Calculated properties

1. hexagonal WC (10-10) covered by hexagonal Ho (10-10): r2SCAN+rVV10 work of separation 4.08 J/m², shortest distance across 2.40 Å, contact potential -1.95 eV
2. cubic CdS (110) covered by orthorhombic ScAlN2 (010) [wurtzite (10-10)]: r2SCAN+rVV10 work of separation 1.40 J/m², shortest distance across 2.17 Å, interface dipole -1.81 eV
3. P63/mmc Zr(10-11) on Ccce AuSn4(001): r2SCAN+rVV10 work of separation 2.89 J/m², shortest distance across 2.89 Å, contact potential -0.460 eV
4. rhombohedral CsICl2 (01-12) covered by monoclinic ZnSiO3 (110): r2SCAN+rVV10 work of separation 0.464 J/m², shortest distance across 2.38 Å, interface dipole 1.22 eV
5. cubic Xe (111) covered by trigonal CaMg2Bi2 (0001): r2SCAN+rVV10 work of separation 0.139 J/m², shortest distance across 3.60 Å, interface dipole 0.262 eV
6. cubic V3Sb (110) covered by orthorhombic Cu3Al (100): r2SCAN+rVV10 work of separation 4.23 J/m², shortest distance across 2.50 Å, contact potential 1.10 eV
7. orthorhombic BaSiO3 (001) covered by hexagonal NbN (10-10): r2SCAN+rVV10 (remark: this method failed a lab check: work of separation) work of separation 0.947 J/m²
8. I41/amd YSi2(001) on P213 PdGa(100): r2SCAN+rVV10 work of separation 2.04 J/m², shortest distance across 2.25 Å, contact potential 0.00257 eV
9. tetragonal ZrSiO4 (110) covered by cubic Pt (100): r2SCAN+rVV10 (remark: this method failed a lab check: work of separation) work of separation 1.04 J/m²
10. Fm-3m MgS(100) on Fm-3m LaN(100), fit 2: r2SCAN+rVV10 work of separation 0.553 J/m², shortest distance across 2.13 Å, interface dipole 1.06 eV
11. Bi (0001)/B2O3 (01−11) interface: r2SCAN+rVV10 (remark: this method failed a lab check: a work of adhesion's change between two substrates) work of separation 0.190 J/m², work of adhesion (at most twice the metal's surface energy) 0.189 J/m², contact angle 113 degrees
12. R-3m Ba2NF(0001) on Pnma YF3(101): r2SCAN+rVV10 work of separation 1.01 J/m², shortest distance across 2.17 Å, interface dipole -0.705 eV
13. monoclinic ZnAs2 (010) covered by tetragonal CdZnTe2 (100) [zincblende (110)]: r2SCAN+rVV10 work of separation 0.194 J/m², shortest distance across 2.68 Å, interface dipole 0.0528 eV
14. C2/c Cu6Sn5(001) on Fm-3m Cu(110), fit 4: r2SCAN+rVV10 work of separation 2.69 J/m², shortest distance across 2.36 Å, contact potential -0.0460 eV
15. Pt (001)/SrO-terminated SrTiO3 (001) interface: r2SCAN+rVV10 (remark: this method failed a lab check: a work of adhesion's change between two substrates) work of separation 1.34 J/m², work of adhesion (at most twice the metal's surface energy) 1.34 J/m², contact angle 118 degrees
16. Fd-3m LuIr2(111) on P6/mmm HfB2(0001), fit 3: r2SCAN+rVV10 work of separation 6.26 J/m², shortest distance across 2.32 Å, contact potential -2.24 eV
17. tetragonal BPO4 (100) covered by cubic Cu (111): r2SCAN+rVV10 (remark: this method failed a lab check: work of separation) work of separation 0.292 J/m²
18. trigonal BaMg2Bi2 (0001) covered by hexagonal CdS (0001)A: r2SCAN+rVV10 work of separation 0.937 J/m², shortest distance across 2.59 Å, interface dipole 0.703 eV
19. cubic NdCd (111) covered by cubic Pd (111): r2SCAN+rVV10 work of separation 3.73 J/m², shortest distance across 2.72 Å, contact potential 2.85 eV
20. cubic GaAs (111)A covered by rhombohedral NaYS2 (0001), fit 3: r2SCAN+rVV10 work of separation 0.693 J/m², shortest distance across 2.68 Å, interface dipole -2.71 eV
21. cubic LaMg (100) covered by cubic Li (100): r2SCAN+rVV10 work of separation 1.08 J/m², shortest distance across 2.69 Å, contact potential -0.468 eV
22. orthorhombic ZrO2 (110) covered by cubic Mo3Ge (100), fit 3: r2SCAN+rVV10 (remark: this method failed a lab check: work of separation) work of separation 2.37 J/m²
23. hexagonal Ta2GaC (0001) covered by cubic Ba3SnO (100), fit 2: r2SCAN+rVV10 work of separation 2.02 J/m², shortest distance across 2.78 Å, contact potential -2.07 eV
24. hexagonal Ti2InN (0001) covered by cubic Nb3Te (100), fit 2: r2SCAN+rVV10 work of separation 3.78 J/m², shortest distance across 2.78 Å, contact potential -0.987 eV